Simulation summary

formula  symmetry  case  theory  result
digallium trisulfide(100) slab  Imm2, No. 44  terminated by Ga$_{2}$S$_{3}$ over Ga$_{2}$S$_{3}$  DFT-r2SCAN  out-of-plane displacement of outer gallium atoms (positive away from the slab centre) -0.33 Å
CuAuSe$_{4}$(001) slab  P2$_{1}$/m, No. 11  terminated by Se over Cu  DFT-r2SCAN  out-of-plane displacement of outer selenium atoms (positive away from the slab centre) 0.02 Å
scandium carbodiimide(11$\bar{2}$0) slab  R$\bar{3}$c, No. 167  terminated by CN$_{4}$ over 2 C  DFT-r2SCAN  out-of-plane displacement of outer carbon atoms (positive away from the slab centre) 0.00 Å
CsCl-type TmTl(111) slab  -  terminated by a half-occupied layer of Tl over Tm  DFT-r2SCAN  out-of-plane displacement of outer thallium atoms (positive away from the slab centre) -0.13 Å
Tb$_{2}$Ti$_{2}$O$_{5}$S$_{2}$(001) slab  I4/mmm, No. 139  terminated by S over Tb  DFT-r2SCAN  out-of-plane displacement of outer sulfur atoms (positive away from the slab centre) 0.04 Å
L21 Ni$_{2}$TiIn(110) slab  -  terminated by Ni$_{2}$TiIn over Ni$_{2}$TiIn  DFT-r2SCAN  out-of-plane displacement of outer nickel atoms (positive away from the slab centre) -0.18 Å; out-of-plane displacement of outer titanium atoms (positive away from the slab centre) -0.08 Å; out-of-plane displacement of outer indium atoms (positive away from the slab centre) 0.24 Å
TaNbO$_{4}$(001) slab  C2/m, No. 12  terminated by O over Ta  DFT-r2SCAN  out-of-plane displacement of outer oxygen atoms (positive away from the slab centre) -0.01 Å
KH  Fm-3m  (210) surface, ending in KH over KH  DFT-r2SCAN  out-of-plane displacement of outer potassium atoms (positive away from the slab centre) -0.04 Å; out-of-plane displacement of outer hydrogen atoms (positive away from the slab centre) -0.07 Å
orthorhombic Ag2SO4  Fddd  (001) surface, ending in 2 O over Ag2S  DFT-r2SCAN  out-of-plane displacement of outer oxygen atoms (positive away from the slab centre) 0.02 Å
lithium manganese sulfate(011) slab  P2$_{1}$/c, No. 14  terminated by O over Li, O, S and O  r2SCAN+U  out-of-plane displacement of outer oxygen atoms (positive away from the slab centre) -0.19 Å
Hf$_{4}$C$_{3}$N(01$\bar{1}$8) slab  R$\bar{3}$m, No. 166  terminated by Hf$_{4}$C$_{3}$N over Hf$_{4}$C$_{3}$N  DFT-r2SCAN  out-of-plane displacement of outer carbon atoms (positive away from the slab centre) 0.00 Å; out-of-plane displacement of outer nitrogen atoms (positive away from the slab centre) -0.07 Å
HgZnTe2  P-4m2  (001) surface, ending in half a plane of Hg over Te  r2SCAN+rVV10  out-of-plane displacement of outer mercury atoms (positive away from the slab centre) -1.32 Å
TcP$_{3}$(011) slab  Pnma, No. 62  terminated by P over TcP$_{2}$  DFT-r2SCAN  out-of-plane displacement of outer phosphorus atoms (positive away from the slab centre) -0.23 Å
C$_{12}$H$_{8}$Ag$_{2}$FeN$_{8}$(001) slab  C2/c, No. 15  terminated by a half-occupied layer of Ag over CH  r2SCAN+rVV10  out-of-plane displacement of outer silver atoms (positive away from the slab centre) -0.80 Å
barium gallate(130) slab  Cmc2$_{1}$, No. 36  terminated by O (out of GaO) over Ga (out of GaO) and Ba  DFT-r2SCAN  out-of-plane displacement of outer oxygen atoms (positive away from the slab centre) -0.91 Å
CoSn$_{2}$O$_{5}$(100) slab  Cmcm, No. 63  terminated by CoSn$_{2}$O$_{5}$ over CoSn$_{2}$O$_{5}$  r2SCAN+U  out-of-plane displacement of outer cobalt atoms (positive away from the slab centre) -0.12 Å; out-of-plane displacement of outer tin atoms (positive away from the slab centre) -0.07 Å
B-ditantalum pentoxide(001) slab  -  terminated by O over O  DFT-r2SCAN  out-of-plane displacement of outer oxygen atoms (positive away from the slab centre) 0.09 Å
MgPdF$_{6}$(01$\bar{1}$2) slab  R$\bar{3}$, No. 148  terminated by F over 2 F  DFT-r2SCAN  out-of-plane displacement of outer fluorine atoms (positive away from the slab centre) 0.08 Å
triclinic cupric tungstate(001) slab  P$\bar{1}$, No. 2  terminated by O over CuO  DFT-r2SCAN  out-of-plane displacement of outer oxygen atoms (positive away from the slab centre) -0.09 Å
ScNiGa$_{2}$(021) slab  Cmcm, No. 63  terminated by Sc over Ga  DFT-r2SCAN  out-of-plane displacement of outer scandium atoms (positive away from the slab centre) -0.20 Å
CaIr$_{3}$Si$_{7}$(10$\bar{1}$1) slab  R$\bar{3}$c, No. 167  terminated by a half-occupied layer of IrSi over Si  DFT-r2SCAN  out-of-plane displacement of outer silicon atoms (positive away from the slab centre) -0.43 Å; out-of-plane displacement of outer iridium atoms (positive away from the slab centre) -0.25 Å
clathrate-I elemental silicon(110) slab  -  terminated by a half-occupied layer of Si over Si and 2 Si  DFT-r2SCAN  out-of-plane displacement of outer silicon atoms (positive away from the slab centre) 0.35 Å
BeSiP2  I-42d  (101) surface, ending in half a plane of P over Be  DFT-r2SCAN  out-of-plane displacement of outer phosphorus atoms (positive away from the slab centre) -0.20 Å
Sc2Co  I4/mcm  (101) surface, ending in half a plane of Co over Sc  DFT-r2SCAN  out-of-plane displacement of outer cobalt atoms (positive away from the slab centre) -1.28 Å
Ni4Ge3Si  P21/m  (001) surface, ending in Ge over Ni, Ni and Si  DFT-r2SCAN  out-of-plane displacement of outer germanium atoms (positive away from the slab centre) -0.08 Å
La$_{2}$NiIrZn$_{4}$(010) slab  Amm2, No. 38  terminated by La$_{2}$NiIrZn$_{4}$ over La$_{2}$NiIrZn$_{4}$  DFT-r2SCAN  out-of-plane displacement of outer lanthanum atoms (positive away from the slab centre) -0.04 Å; out-of-plane displacement of outer nickel atoms (positive away from the slab centre) -0.19 Å; out-of-plane displacement of outer zinc atoms (positive away from the slab centre) -0.07 Å; out-of-plane displacement of outer iridium atoms (positive away from the slab centre) -0.19 Å
Au$_{2}$P$_{3}$(010) slab  C2/m, No. 12  terminated by a half-occupied layer of P over Au  DFT-r2SCAN  out-of-plane displacement of outer phosphorus atoms (positive away from the slab centre) -0.64 Å
Hg$_{4}$Te$_{3}$Se(010) slab  Pmn2$_{1}$, No. 31  terminated by Hg$_{2}$Te$_{2}$ over HgTeSe  r2SCAN+rVV10  out-of-plane displacement of outer mercury atoms (positive away from the slab centre) -0.69 Å; out-of-plane displacement of outer tellurium atoms (positive away from the slab centre) 0.28 Å
EuMgPb  Pnma  (101) surface, ending in Pb over Eu  DFT-r2SCAN  out-of-plane displacement of outer lead atoms (positive away from the slab centre) -0.03 Å
Nb$_{9}$O$_{21}$(PO$_{4}$)  I$\bar{4}$, No. 82  (120) surface, terminated by O over O, O, O and O  DFT-r2SCAN  out-of-plane displacement of outer oxygen atoms (positive away from the slab centre) 0.16 Å
CrNbSe5  P21/m  (001) surface, ending in half a plane of Se over NbSe  r2SCAN+rVV10  out-of-plane displacement of outer selenium atoms (positive away from the slab centre) -0.11 Å
tetragonal dibarium magnesium disilicate(001) slab  -  terminated by 2 Ba over 2 O  DFT-r2SCAN  out-of-plane displacement of outer barium atoms (positive away from the slab centre) -0.38 Å